## ordered YSi<sub>1.25</sub>Ge<sub>0.75</sub> (space group C2)
SevenNet-l3i5 (machine-learned potential) results
bulk modulus: 78 GPa

## AsBiCaO<sub>6</sub> (space group P312)
HSE12 results
remark: doubtful
hole mass (harmonic mean over directions): 5.068 m_e